DFT results

a regular Si-Si bond with added NH near the interface of SiO2 on relaxed Si0.25Ge0.75(001), 0.7 Å into the Si0.25Ge0.75 from interface 2 | r²SCAN (remark: one site in one model; a lower structure may be missing; not checked against measurements) | passivation reaction energy (negative if exothermic) exchanging atoms with N2 molecules and H2 molecules (Fermi level at mid-gap of Si0.25Ge0.75): -1.39 eV | passivation reaction energy (negative if exothermic) from NH3, releasing H2 (Fermi level at mid-gap of Si0.25Ge0.75): -0.40 eV